According to PBEsol, Cr3Se4 in P-1 (-1.5% biaxial strain in the (001) plane) has a mean atomic volume of 17.5 Å3/atom.
At the PBEsol level, tetragonal intermetallic Hf4Ru5Zn in #123 shows a K_0 of 213 GPa.
At the HISS+SOC level, NaCdPbSb in F-43m shows a theoretical bandgap of 0.00 eV.
According to HSEsol, tetragonal ordered Cs0.5Rb1.5PdH4 in #81 (external pressure of 1 GPa) has a theoretical bandgap of 4.24 eV.
According to r2SCAN, tetragonal intermetallic Fe2Rh5Cu in #139 has a net spin moment of 0.00 μB per atom.
At the LC-ωPBE level, monoclinic Ga6As3P2Sb in #8 (+2% uniaxial strain parallel to [001]) shows a lowest photon energy hν with α ≥ 10 μm⁻¹ of 5.721 eV, a 589 nm reflectivity of 20.23 %, a refractive index at a wavelength of 589 nm of 2.635, an extinction coefficient at 589 nm of 0.000, a refractive index at a wavelength of 193 nm of 4.180 and an extinction coefficient at 193 nm of 0.939.
At the MACE-MPA-0 (machine-learned potential) level, tetragonal RuPd3Ge2Si2 in #99 ((001) biaxial strain, ε = -0.75%) shows a strain energy per atom of 0.964 meV atom⁻¹ and an average in-plane stress (tensile positive) of -1.410 GPa.
At the r2SCAN level, Ru6Cu2IrCo6 in Cm (-1.6% uniaxial strain along [001]) (remark: not the ground state; doubtful: two programs disagree under PBEsol) shows a net spin moment of 1.12 μB per atom.